{"formula": "W", "sg": "Im-3m, No. 229", "case": "random distribution of Cr on the W sublattice, 25.0 defects per 100 lattice sites", "xc": "LDA on PBEsol geometries", "g(E_F), electronic density of states per atom at the Fermi level [states/(eV atom)]": 0.57}
{"formula": "NiAl", "sg": "Pm-3m, No. 221", "case": "random distribution of Mo on the Ni sublattice, 11.8 defects per 100 lattice sites, i.e. 24% of the Ni sublattice", "xc": "LDA on PBEsol geometries", "g(E_F), electronic density of states per atom at the Fermi level [states/(eV atom)]": 0.47}
{"formula": "CuAl2", "sg": "I4/mcm, No. 140", "case": "freestanding 0.8-nm-thick (100)-oriented thin film, ordered oxygen adsorption at 3.5 atoms/nm² on the upper face of a slab of 8 atomic planes, each side ending in Al initially 1.09 Å from the Al plane beneath", "xc": "PBEsol on rescaled r2SCAN geometries", "remark": "partly reconstructed from the ideal cut", "DOS(E_F) normalised by the number of atoms in the conductor [states/(eV atom)]": 0.273}